| Crystal | Space group | Method | Result |
|---|---|---|---|
| Au2PtMg6 | P-62m, #189 | DFT-r2SCAN | volume 19 Å³/atom |
| Zn3CuPd2 | P4/mmm, #123 | DFT-r2SCAN | bulk modulus 151 GPa |